DFT results

- Y2ScTe2 [P4/mbm]: PBEsol min. optical phonon freq. at Γ (imag. as negative) 66.14 cm⁻¹
- Ti2VSi3 [Amm2], (010) surface, 7.5 Å film: r2SCAN density of states within about 0.2 eV of the Fermi energy 0.644 states/eV per atom
- Al2 Co2 Ir1 Pt1 Ti2 [No. 115], iron incorporated on the cobalt sublattice (site 2 of 2), 12.5% Fe: r2SCAN density of states within about 0.4 eV of the Fermi energy 0.288 states/eV per atom, spin polarization around the Fermi energy 92.99 %, total spin magnetic moment of the cell 11 μ_B, highest spin moment of any atom 1.542 μ_B
- hexagonal GST-147, nickel incorporated on the germanium sublattice, 1 in 4: r2SCAN total spin magnetic moment of the cell 2 μ_B, highest spin moment of any atom 1.206 μ_B
- Ag4 Cu1 Mg5 [No. 123], zinc incorporated on the silver sublattice (8-fold site), 1 in 16: r2SCAN density of states within about 0.4 eV of the Fermi energy 0.258 states/eV per atom
- Fe2Zr2CSi2 [C2/m], (100) surface, 4.0 Å film: LDA density of states within about 0.2 eV of the Fermi energy 0.901 states/eV per atom
- Hf1 S2 Se1 Te3 Zr2 [No. 8]: HSE06+D3(BJ) cell volume per atom 25.7 Å3/atom
- MgY2Se3 [I4/mmm], (110) surface, 11.2 Å film: HSE12s work function φ 2.73 eV
- Cr6 Mg1 P4 [No. 187], neutral chromium-on-phosphorus antisite (6-fold site), 33-atom cell, from the pure elements: PBEsol formation energy E_f 3.54 eV
- Rb3Bi, (110) film, about 10 Å thick: PBEsol+D3(BJ) density of states within about 0.2 eV of the Fermi energy 0.939 states/eV per atom
- Sc3Ga3Al2N8 [P-4], neutral Ga-on-Sc antisite (site 1 of 2), 32-atom cell: r2SCAN mean radial displacement of the defect's first coordination shell (positive outward) -0.092 Å, largest displacement magnitude among host-lattice atoms 0.102 Å
- Al1 Au1(0001) surface [No. 193], 7.1 Å film: r2SCAN nearest-neighbor distance averaged over all atoms 2.545 Å, film thickness (nucleus to nucleus) 4.784 Å, minimum atomic pair distance r_min 2.536 Å
- RuPt2 [I4/mmm], neutral H interstitial, 27-atom cell: r2SCAN+SOC density of states within about 0.4 eV of the Fermi energy 1.211 states/eV per atom
- As2 In5 P2 Sb1(010) surface [No. 8], 4.3 Å film: r2SCAN+SOC (remark: doubtful: it includes the strain energy of another functional's geometry) surface energy 0.47 J m⁻²
- Nb2MoSi2 [P4/mbm]: r2SCAN cell volume per atom 15.3 Å3/atom
- Cd1 Ga2 O6 Si1 [No. 164], neutral cadmium-on-gallium antisite, 40-atom cell: r2SCAN-L theoretical width of the largest electronic gap close to EF 1.041 eV, theoretical energy gap between occupied and unoccupied states 0.000 eV